ZrSnSi4CGe5 (R3) by MACE-MPA-0 (machine-learned potential) (remark: doubtful: it relaxed to a cell whose proportions differ from the given one's by over 8%) → elastic constant C11 -0.17 GPa, elastic constant C12 78.97 GPa, elastic constant C13 41.29 GPa, elastic constant C33 91.69 GPa, elastic constant C44 -20.73 GPa
TiAgF₆ (Fm3̄m, cubic) by PET-MAD-S 1.6 (machine-learned potential) → elastic constant C11 7.03 GPa, elastic constant C12 107.7 GPa, elastic constant C44 2.16 GPa
BaPbBr (R3̄m, rhombohedral), on the lattice of BaPbI by vdW-DF3-opt1 → elastic constant C11 30.38 GPa, elastic constant C12 11.76 GPa, elastic constant C13 -2.16 GPa, elastic constant C33 -9.15 GPa, elastic constant C44 3.33 GPa
CuAl₂ (I4/mmm, tetragonal) by r2SCAN (remark: doubtful: differences from other cells or methods may come from unequal k-meshes, smearings or other settings) → elastic constant C11 183.8 GPa, elastic constant C12 86.73 GPa, elastic constant C13 68.68 GPa, elastic constant C33 181.9 GPa, elastic constant C44 10.61 GPa
In₃GaNAs₃ (R3m, rhombohedral) by MACE-MPA-0 (machine-learned potential) → elastic constant C11 46.67 GPa, elastic constant C12 82.66 GPa, elastic constant C13 38.79 GPa, elastic constant C33 117.4 GPa, elastic constant C44 15.85 GPa
PtAu₂AgIn₂ (R3m, rhombohedral) by PET-OMat-S (machine-learned potential) → elastic constant C11 80.54 GPa, elastic constant C12 81.27 GPa, elastic constant C13 78.17 GPa, elastic constant C33 101.2 GPa, elastic constant C44 28.75 GPa
LaP₂ (Fm3̄m, cubic) by HSE06 (remark: doubtful: the cell is unstable against strain in DFT) → elastic constant C11 -41.64 GPa, elastic constant C12 107.1 GPa, elastic constant C44 21.80 GPa
Nb8Mo (I4/mmm) by PET-OMat-S (machine-learned potential) → elastic constant C11 238.3 GPa, elastic constant C12 144.3 GPa, elastic constant C13 145.5 GPa, elastic constant C33 246.3 GPa, elastic constant C44 -1.26 GPa
TiCoNi₂Ge₂ (P4mm, tetragonal) by r2SCAN (remark: doubtful: the cell is unstable against strain in DFT) → elastic constant C11 146.0 GPa, elastic constant C12 183.5 GPa, elastic constant C13 113.4 GPa, elastic constant C33 285.5 GPa, elastic constant C44 34.60 GPa
NpSb (Fm3̄m, cubic) by HSE12s (remark: doubtful) → elastic constant C11 229.1 GPa, elastic constant C12 133.1 GPa, elastic constant C44 -5.45 GPa
MgZrPt (P6̄2m, hexagonal) by SevenNet-l3i5 (machine-learned potential) → elastic constant C11 108.3 GPa, elastic constant C12 124.5 GPa, elastic constant C13 110.6 GPa, elastic constant C33 115.3 GPa, elastic constant C44 28.09 GPa
In₂Ge₂Te₇ (Fd3̄m, cubic) by SevenNet-0 (machine-learned potential) → elastic constant C11 38.55 GPa, elastic constant C12 37.35 GPa, elastic constant C44 -2.44 GPa